Calculated properties

DFT (PBEsol) predicts that the band of the torsion of OH bonded to Si (one mode per cell) at the reacting site before the step O-HfCl3* + H2Se → O-HfCl2(SeH)* + HCl (earlier: HfCl4 binds at O-H and loses Cl as HCl) on (101) surface of α-cristobalite SiO$_{2}$ with 4.9 Q³ silanols/nm² (cell area 1.6 nm²) (remark: not checked against measurements) has an infrared intensity (per cell, field normal to the surface) of 4.6 km/mol.